Computed values

The reaction O-Cu(dmap)* + HCOOH → O-Cu(O2CH)* + Hdmap (co-reactant's ligand exchange; following O-H* + Cu(dmap)2 → O-Cu(dmap)* + Hdmap; the grafted Cu is bonded to one O and one OH of the surface; dmap = 1-dimethylamino-2-propoxo) on α-cristobalite SiO2(101) with 4.9 single silanols per nm² (1.63 nm² cell) was studied in r²SCAN+rVV10 (remark: the reference surface relaxed to a lower form), where its zero-point energy correction to the activation energy from the adsorbed state equals -0.02 eV, its change in the transition-state energy on including ZPE, versus separated reactants equals -0.02 eV and its ΔZPE_ads before reaction equals 0.00 eV.